[TASK] Zr₃Se₂ in #139: density of states within about 0.2 eV of the Fermi level = 0.267 states/eV per atom
[r2SCAN] KCuTe in #194, (112̄0) facet, 4.4 Å slab: surface energy = 0.3 J/m²
[r2SCAN+SOC] LaAuAs in #194, Sn(As) center, 1-in-8 replacement: substitution energy = 0.7 eV
[rev-vdW-DF2] PtNb₂S₆ in #12: density of states within about 0.2 eV of the Fermi level = 0.157 states/eV per atom